[Boltzmann equation in r2SCAN] CeNiPb in F-43m, temperature: 300: mean lattice thermal conductivity in r2SCAN at 300 K = 7.31 W/(m K), lattice thermal conductivity in its worst direction at 300 K by the Boltzmann equation in r2SCAN = 7.31 W/(m K), ratio of the best direction's lattice thermal conductivity to the worst's at 300 K by the Boltzmann equation in r2SCAN = 1.00, mean width of the phonons, as a share of their frequency, at 300 K by the Boltzmann equation in r2SCAN = 0.95 %, share of the lattice thermal conductivity that is tunnelling between modes at 300 K by the Boltzmann equation in r2SCAN = 1.39 %
[Boltzmann equation in r2SCAN] BeCP2 in I-42d, temperature: 300: mean lattice thermal conductivity in r2SCAN at 300 K = 143.0 W/(m K), lattice thermal conductivity in its worst direction at 300 K by the Boltzmann equation in r2SCAN = 141.70 W/(m K), ratio of the best direction's lattice thermal conductivity to the worst's at 300 K by the Boltzmann equation in r2SCAN = 1.03, mean width of the phonons, as a share of their frequency, at 300 K by the Boltzmann equation in r2SCAN = 0.28 %, share of the lattice thermal conductivity that is tunnelling between modes at 300 K by the Boltzmann equation in r2SCAN = 0.34 %
[Boltzmann equation in r2SCAN] Ta9Co8CuGa2Ge7 in I-4m2, temperature: 300: mean lattice thermal conductivity in r2SCAN at 300 K = 17.9 W/(m K), mean width of the phonons, as a share of their frequency, at 300 K by the Boltzmann equation in r2SCAN = 0.46 %
[Boltzmann equation in r2SCAN] tetragonal rubidium tantalate, temperature: 300: mean lattice thermal conductivity in r2SCAN at 300 K = 7.4 W/(m K), lattice thermal conductivity in its worst direction at 300 K by the Boltzmann equation in r2SCAN = 4.12 W/(m K), ratio of the best direction's lattice thermal conductivity to the worst's at 300 K by the Boltzmann equation in r2SCAN = 2.21, mean width of the phonons, as a share of their frequency, at 300 K by the Boltzmann equation in r2SCAN = 2.73 %, share of the lattice thermal conductivity that is tunnelling between modes at 300 K by the Boltzmann equation in r2SCAN = 4.37 %
[Boltzmann equation in r2SCAN] Ga2Cr3O12 in R-3, temperature: 300: mean lattice thermal conductivity in r2SCAN at 300 K = 1.12 W/(m K), lattice thermal conductivity in its worst direction at 300 K by the Boltzmann equation in r2SCAN = 1.06 W/(m K), ratio of the best direction's lattice thermal conductivity to the worst's at 300 K by the Boltzmann equation in r2SCAN = 1.08, mean width of the phonons, as a share of their frequency, at 300 K by the Boltzmann equation in r2SCAN = 7.28 %, share of the lattice thermal conductivity that is tunnelling between modes at 300 K by the Boltzmann equation in r2SCAN = 62.23 %
[Boltzmann equation in r2SCAN] Sc2WN4 in Fd-3m, temperature: 300: mean lattice thermal conductivity in r2SCAN at 300 K = 19.1 W/(m K), lattice thermal conductivity in its worst direction at 300 K by the Boltzmann equation in r2SCAN = 19.15 W/(m K), ratio of the best direction's lattice thermal conductivity to the worst's at 300 K by the Boltzmann equation in r2SCAN = 1.00, mean width of the phonons, as a share of their frequency, at 300 K by the Boltzmann equation in r2SCAN = 1.54 %, share of the lattice thermal conductivity that is tunnelling between modes at 300 K by the Boltzmann equation in r2SCAN = 2.12 %
[Boltzmann equation in r2SCAN] KNaLiP7 in Pbca, temperature: 300: mean lattice thermal conductivity in r2SCAN at 300 K = 0.32 W/(m K), mean width of the phonons, as a share of their frequency, at 300 K by the Boltzmann equation in r2SCAN = 7.30 %, share of the lattice thermal conductivity that is tunnelling between modes at 300 K by the Boltzmann equation in r2SCAN = 67.00 %
[Boltzmann equation in r2SCAN] YGeTaO6 in P312, temperature: 300: mean lattice thermal conductivity in r2SCAN at 300 K = 7.3 W/(m K), lattice thermal conductivity in its worst direction at 300 K by the Boltzmann equation in r2SCAN = 5.87 W/(m K), ratio of the best direction's lattice thermal conductivity to the worst's at 300 K by the Boltzmann equation in r2SCAN = 1.36, mean width of the phonons, as a share of their frequency, at 300 K by the Boltzmann equation in r2SCAN = 2.00 %, share of the lattice thermal conductivity that is tunnelling between modes at 300 K by the Boltzmann equation in r2SCAN = 3.70 %
[Boltzmann equation in r2SCAN] Cs2LiBiO3 in P2_13, temperature: 300: mean lattice thermal conductivity in r2SCAN at 300 K = 0.81 W/(m K), lattice thermal conductivity in its worst direction at 300 K by the Boltzmann equation in r2SCAN = 0.81 W/(m K), ratio of the best direction's lattice thermal conductivity to the worst's at 300 K by the Boltzmann equation in r2SCAN = 1.00, mean width of the phonons, as a share of their frequency, at 300 K by the Boltzmann equation in r2SCAN = 4.20 %, share of the lattice thermal conductivity that is tunnelling between modes at 300 K by the Boltzmann equation in r2SCAN = 22.00 %
[Boltzmann equation in r2SCAN] CdInPS in P3m1, temperature: 300: mean lattice thermal conductivity in r2SCAN at 300 K = 19.8 W/(m K), lattice thermal conductivity in its worst direction at 300 K by the Boltzmann equation in r2SCAN = 19.22 W/(m K), ratio of the best direction's lattice thermal conductivity to the worst's at 300 K by the Boltzmann equation in r2SCAN = 1.05, mean width of the phonons, as a share of their frequency, at 300 K by the Boltzmann equation in r2SCAN = 0.60 %, share of the lattice thermal conductivity that is tunnelling between modes at 300 K by the Boltzmann equation in r2SCAN = 0.12 %
[Boltzmann equation in r2SCAN] MgPtO3 in R-3, temperature: 300: mean lattice thermal conductivity in r2SCAN at 300 K = 21.1 W/(m K), lattice thermal conductivity in its worst direction at 300 K by the Boltzmann equation in r2SCAN = 13.73 W/(m K), ratio of the best direction's lattice thermal conductivity to the worst's at 300 K by the Boltzmann equation in r2SCAN = 1.81, mean width of the phonons, as a share of their frequency, at 300 K by the Boltzmann equation in r2SCAN = 0.84 %, share of the lattice thermal conductivity that is tunnelling between modes at 300 K by the Boltzmann equation in r2SCAN = 0.98 %
[Boltzmann equation in r2SCAN] TiTaRu4AlSi in P4/mmm, temperature: 300 (remark: without scattering by electrons): mean lattice thermal conductivity in r2SCAN at 300 K = 16.8 W/(m K), lattice thermal conductivity in its worst direction at 300 K by the Boltzmann equation in r2SCAN = 16.75 W/(m K), ratio of the best direction's lattice thermal conductivity to the worst's at 300 K by the Boltzmann equation in r2SCAN = 1.01